HfO2 (Pca21), Zr on Hf's site next to a vacancy of O, charge +1, spin 1/2, on the O site with 3 Hf at a mean 2.10 Å, about C1 symmetry, nucleus: Hf with 6 O at 2.03 to 2.18 Å, 3.88 Å from the atom with the most spin by DD-PBE0 on HSE06 geometries (remark: the electron may be partly the host's own; the isotropic part lacks core polarization) => isotropic hyperfine coupling constant of ¹⁷⁷Hf 96.4 MHz, ¹⁷⁷Hf anisotropic hyperfine parameter b (A∥ = a + 2b) 7.86 MHz